Calculated properties

Crystal & Space group & System & Theory & Remark & Result \\
\hline
Au adatom on freestanding 1L-WSe2 (2H, biaxial strain ε = +2%) & - & - & r2SCAN+rVV10 with spin–orbit coupling & such values missed their lab check & E(+1/0) - E_VBM -0.15 eV; E_CBM - E(+1/0) 1.32 eV; CTL (+1/0) w.r.t. vacuum -5.32 eV; E(0/−1) - E_VBM 1.16 eV; E_CBM - E(0/−1) 0.00 eV; CTL (0/-1) w.r.t. vacuum -4.01 eV \\
Al3Sc & Pm-3m & Y on Al's site, rich limits set by the pure elements or spontaneous vacancies, ignoring other compounds & optB86b-vdW on r2SCAN geometries & not checked against measurements & solution energy of Y under Al-rich conditions, relative to bulk Y 1.67 eV; solution energy of Y under Sc-rich conditions, relative to bulk Y 1.03 eV \\
Al3Ir intermetallic & P6_3/mmc & substrate-free layer, 3.1 nm thick, parallel to the (0001) plane, 24 atomic planes thick, aluminum outermost on each side, initially 1.32 Å from the aluminum–iridium plane beneath & r2SCAN & magnetic here, unlike the bulk, perhaps spuriously & optimized spacing between layers 1 and 2, counted from the top surface 1.195 angstrom; optimized spacing between layers 2 and 3, counted from the top surface 1.373 angstrom; optimized spacing between layers 3 and 4, counted from the top surface 1.221 angstrom \\
Si-I & - & substitutional In dopant next to a substitutional Pt dopant (InSi–PtSi), 0 charge state, S = 1/2, symmetry close to Cs & DD-PBE0 on HSE06 geometries & - & total net spin on indium atoms 0.01 electrons; total net spin on platinum atoms 0.17 electrons; total net spin on silicon atoms 0.81 electrons \\